Simulation summary

Within r²SCAN, an O atom (bonded to 2 Ga and 1 Zn; to 3 Ga and 1 Zn without the defect; 2.59 Å from the defect) at an O vacancy holding two H (charge +2; as one H on metal and a hydroxyl; the missing O was bonded to 2 Ga and 1 Zn; nearest metals Ga at 1.7 Å, Zn at 2.0 Å, Ga at 2.5 Å, Zn at 2.9 Å and Ga at 3.1 Å) in gallium zinc oxide (amorphous, 2 Ga per 1 Zn) (remark: such values missed their lab check; a learned potential made the glass; includes a lasting rearrangement of the glass) is found to have a NQCC C_Q for ¹⁷O of 5.29 MHz and an asymmetry η$_{Q}$ of the quadrupole coupling tensor of 0.29. Within RPBE on rescaled r2SCAN geometries, a self-supporting film (orientation (100), thickness 4.88 nm) of cubic PtAl (No. 198) (40-atomic-layer slab, Al/Pt termination on both sides, each cleaved 0.92 Å above the next Al/Pt layer, in-plane current along the less conductive <100> direction at 300 K) (remark: not checked against measurements) is found to have a G$_{ball}$/W (ΔE$_{F}$ = -0.2 eV) of 21.5 G₀/nm, a G$_{ball}$/W (ΔE$_{F}$ = -0.1 eV) of 15.7 G₀/nm, a G$_{ball}$/W (ΔE$_{F}$ = +0.1 eV) of 10.5 G₀/nm and a G$_{ball}$/W (ΔE$_{F}$ = +0.2 eV) of 10.6 G₀/nm. Ga on As's site next to N on As's site in zinc-blende GaAs (F-43m) (charge 0, spin 1, about Cs symmetry, nucleus: Ga with 3 As at 2.46 to 2.47 Å and 1 Ga at 2.48 Å, 2.48 Å from the atom with the most spin) was studied in DD-PBE0 on HSE06 geometries (remark: the ground state is unsure), where its ∫(ρ↑ − ρ↓) dV over the atom's Voronoi cell equals 0.076 electrons. interstitial F in non-crystalline In-Ga oxide of metal ratio In:Ga = 1:5 was studied in DD-PBE0 (remark: a learned potential made the glass; not checked against measurements; a lower hop is often missed; one hop doesn't show how mobile it is), where its σ(E$_{m}$,min) over sites, F single hop, q = -1 equals 0.46 eV. The reaction BH2* → BH* + H* (decomposition of an adsorbed fragment; the group's H moves to a surface Si atom that is two bonds from its site) at two neighbouring atoms of a step's edge (Si-BH2 and bare Si) on otherwise hydrogen-terminated 4H-SiC(000$\bar{1}$) surface with steps one bilayer high (2.62 nm² supercell) was studied in RPBE//r2SCAN+rVV10 (remark: r2SCAN+rVV10 missed its lab check on barriers; a higher saddle may lie on the way), where its forward reaction barrier, E$_{a}$,fwd equals 0.76 eV and its E$_{a}$,rev equals 0.13 eV. An O atom (bonded to 2 In and 1 Ga at 1.83 to 2.20 Å) in a-InGaZnO (In:Ga:Zn = 10:1:1) (quenched sample no. 5, free of defects) was studied in HSE06 on r2SCAN geometries (remark: such values missed their lab check; a learned potential made the glass), where its NQCC C_Q for ¹⁷O equals 4.36 MHz. B hopping between interstitial positions in tetragonal Nb$_{4}$N$_{3}$ (No. 139) (on the way B takes a site of N and pushes that atom out, at the highest saddle for diffusion in three dimensions, B next to 6 Nb, host N displaced off the lattice sites) was studied in r²SCAN, where its q$_{Bader}$(B) equals -1.10 e and its QTAIM atomic basin volume of B equals 10.2 Å^3. An O atom (neighbours Ga at 1.85 Å (which has 4 O), In at 2.07 Å (4 O), In at 2.22 Å (5 O); 2.97 Å from the defect) at an O vacancy holding one H (charge 0; as H on metal; the missing O was bonded to 4 In; nearest metals In at 2.1 Å, In at 2.1 Å, In at 2.1 Å, In at 2.6 Å and In at 2.9 Å) in a-InGaZnO (In:Ga:Zn = 3:2:1) was studied in r²SCAN (remark: not checked against measurements; a learned potential made the glass; it may ionize in a larger cell; this form is never the stable one in HSE06), where its isotropic hyperfine interaction constant of the ¹⁷O nucleus equals -18.3 MHz, its ¹⁷O hyperfine principal value (smallest in magnitude) equals -8.5 MHz, its oxygen-17 principal hyperfine parameter A of intermediate magnitude equals -8.6 MHz and its principal ¹⁷O HFCC (largest in magnitude) equals -37.9 MHz. Within r2SCAN on r2SCAN+rVV10 geometries, a freestanding ($\bar{1}$11)-oriented monoclinic Hf$_{0.5}$Zr$_{0.5}$O$_{2}$ (P21/c) thin film with a thickness of 6 cation layers (Hf and Zr in alternate planes, bare, 1 Ca on Hf sites and 1 O vacancy per 44 Å² cell, dopants in the outermost cation layer) (remark: the same calculation in r2SCAN+rVV10 missed its lab check) is found to have an energy change on moving Ca from the film's middle to the site, negative if favorable of -2.089 eV per Ca. gaseous Co(tBu-dad)2 (name: bis(1,4-di-tert-butyl-1,4-diazabutadiene)cobalt) was studied in PBE0-D3(BJ)//ωB97X-D3(BJ) (remark: not checked against measurements), where its first vertical ionization energy equals 5.67 eV, its IP_ad equals 5.49 eV, its vertical first electron affinity equals 0.34 eV, its adiabatic electron affinity (AEA) equals 0.63 eV and its vertical photodetachment energy of the anion equals 0.79 eV. Within r2SCAN molecular dynamics, the recoil ejection of Br from the surface of bare m-HfO$_{2}$($\bar{1}$11) surface with HBr added (0.8 per nm²) (Br recoil perpendicular to and away from the surface, outermost site, 3 Br–Hf surface bonds, cell area 1.31 nm², 0 K) (remark: not checked against measurements; it probably comes clear as an ion, and the cost of making it neutral is counted) is found to have an outward kinetic energy of the emitted bromine atom far from the surface, estimated for a recoil of 5.594 eV of 0.10 eV. V_O near the interfaces of SiO$_{2}$ on polar-terminated Al$_{0.25}$Ga$_{0.75}$N (Al$_{0.25}$Ga$_{0.75}$N(000$\bar{1}$)/a-SiO$_{2}$, N face, interface 2, 2.7 Å into a-SiO$_{2}$, site coordinated by 2 Si) was studied in HISS (remark: one site in one model; includes a wider rearrangement of the stack; not converged with the cell's size; the same calculation in HSE06 missed its lab check), where its effective correlation energy U_eff at charge state +1 equals -1.66 eV. Within detailed balance with unit sticking on r2SCAN+rVV10//rev-vdW-DF2, SiI$_{4}$ adsorbed on the Si-terminated HfSi(210) surface (b < c < a) (remark: the same calculation in rev-vdW-DF2 missed its lab check on binding energies; an adsorbate has partly split; a pose with a barely broken bond is lower; some starts fell apart, so it may be short-lived) is found to have a log₁₀ of the desorption rate coefficient in s⁻¹ at 200 °C of -18.0, a log₁₀ of the desorption rate coefficient in s⁻¹ at 300 °C of -12.1 and a log₁₀ of the desorption rate coefficient in s⁻¹ at 400 °C of -7.9. Within HISS, the (Sc$_{Hf}$–H$_{i}$) defect complex in ordered Hf$_{0.5}$Zr$_{0.5}$O$_{2}$ (No. 7) (N↑ − N↓ equivalent to 1 μB at q = -1 and 0 μB at q = -2) (remark: one charge is never the lowest (negative U); the host also self-traps holes; such values missed their lab check) is found to have an E$_{em}$ for hole capture at q = -2 (vertical, if radiative) of 1.15 eV. Within r²SCAN, an O atom (bonded to 2 In and 2 Zn; 3.05 Å from the defect) at interstitial H (charge +1; as a hydroxyl; nearest metals In at 2.4 Å, Zn at 2.5 Å, Zn at 2.6 Å, In at 2.6 Å and In at 2.6 Å) in amorphous In-Ga-Zn oxide (In:Ga:Zn = 3:1:1) (remark: such values missed their lab check; a learned potential made the glass; the sign means little, as η is near 1) is found to have a NQCC C_Q for ¹⁷O of -2.22 MHz and an asymmetry η$_{Q}$ of the quadrupole coupling tensor of 0.99. A surface Ta atom (bonded to 10 Ta, and to 2 Cl of the adsorbate; 0.1 Å above the adsorbate-free surface's top heavy atom) beside reacted Si2Cl6 (split into ClSi (on Ta), 5 × Cl (on Ta) and Si (on Ta)) on clean (110) surface of tantalum (surface coverage 0.81 nm⁻²) was studied in r2SCAN on r2SCAN+rVV10 geometries (remark: other products may be lower), where its net Bader charge of the tantalum atom in the ground state equals 0.38 e and its net Bader charge of the core-ionized tantalum atom, core-hole charge included equals -0.31 e. one hafnium atom incorporated substitutionally on the silicon sublattice of tetragonal MoSi$_{2}$ at 4.5 Å below the Mo/Si-terminated (110) surface was studied in RPBE on rescaled rev-vdW-DF2 geometries (remark: the same calculation in rev-vdW-DF2 missed its lab check on pure metals), where its E$_{f}$(Hf_Si) with respect to solid Hf and Si equals 1.62 eV. Within ωB97M-V/SMD//B3LYP-D4, the aqueous oxidation of the Si-Si bond of SiH-Si at a corner of a ten-atom cage cut from silicon and capped with H, as on a (111) face (a cluster model of silicon) by H2SO5 (3 further explicit waters, etchant at 1 mol/L, its parts already together, one-step oxidation) (remark: this method missed its lab check) is found to have a ΔG‡ at 25 °C (maximum rise in G from the reactants or any prior minimum) of 141.9 kJ/mol and a per-bond log10 TST rate (rate in s⁻¹) for 1 M preassociated etchant at T = 25 °C of -12.1. Within HSE06 on r2SCAN+rVV10 geometries, polar orthorhombic (Pca21) Hf0.5Zr0.5O2 with C on 3.12% of the anion sites and compensating vacancies on 3.12% of the O sites (stress-free, one quasi-random Hf16Zr16C2O60 cell, lowest unconstrained path found for polarization reversal in 32 formula units) (remark: not checked against measurements) is found to have a ferroelectric switching barrier of 42.9 meV per formula unit. Within DD-PBE0 on HSE06 geometries, the (H$_{i}$–H$_{i}$) defect complex in θ-Al$_{2}$O$_{3}$ (charge -1, spin 1/2, about C1 symmetry, nucleus: O with 4 Al at 1.83 to 2.01 Å, 2.24 Å from the atom with the most spin) (remark: this charge is never the stable one) is found to have an isotropic hyperfine interaction with the oxygen-17 nucleus of -26.6 MHz, a ¹⁷O anisotropic HFCC A$_{aniso}$ (A∥ = A$_{iso}$ + 2A_aniso) of -5.30 MHz, a ¹⁷O C$_{Q}$ of -1.03 MHz and a ∫(ρ↑ − ρ↓) dV over the atom's Voronoi cell of 0.029 electrons. Within rev-vdW-DF2, the reaction SiCl* → Cl* + Si* on Ni-terminated δ-Ni2Si(100) (axes b < a < c) precovered with 15.3 Si per nm² (supercell area of 1.05 nm²) (remark: this method missed its lab check on clean surfaces' barriers; the barrier may be too high, as the path starts above the reactants' lowest state) is found to have an activation energy of the reverse reaction from the separately adsorbed products of 0.86 eV. The recoil ejection of O from the surface of (10$\bar{1}$0)-oriented ruthenium with 13.1 × 10¹⁴ oxygen atoms/cm² added to its bare surface (5.101 eV primary knock-on atom O in the topmost position, 2 O–Ru bonds to the slab, directed along the normal toward vacuum, 0.92 nm² cell, 0 K, one simulation) was studied in r2SCAN molecular dynamics, where its peak pull-back force F$_{max}$(O) equals 5.24 eV/Å, its outward normal displacement of O at peak force equals 0.53 Å, its ejection angle from the surface normal as the O clears the surface equals 10 deg, its kinetic energy of the outgoing oxygen atom transverse to the surface normal as it comes free equals 0.01 eV, its slab kinetic energy at the moment of O escape equals 0.19 eV and its maximum slab-atom displacement d$_{max}$ as the O clears the surface equals 0.12 Å. Rh(acac)(CO)2 adsorbed on Rh(111) precovered with 15.9 Zn per nm² (1.57 nm² cell, acac: acetylacetonate) was studied in optB88-vdW//rev-vdW-DF2 (remark: the same calculation in rev-vdW-DF2 missed its lab check on clean surfaces; it binds differently on the clean surface), where its weakening of adsorption relative to the clean surface (positive if weaker) equals 2.20 eV. gaseous PdCp2⁻ (doublet, rearranged, anion of: bis(cyclopentadienyl)palladium) was studied in ωB97X-D3(BJ), where its distance between the closest pair of palladium and carbon atoms equals 2.227 Å.